DFT results

Sb$_2$ZnZr$_6$ (P31m), V$_\text{Zr}^{×}$ (11-fold site), supercell size: 27 atoms, reference: pure elements; optPBE-vdW (remark: doubtful: it includes the strain energy of another functional's geometry); formation energy: 2.82 eV
NbRhNi4 (F-43m), neutral Nb vacancy, 24-atom cell, from the pure elements; r2SCAN; formation energy: 4.80 eV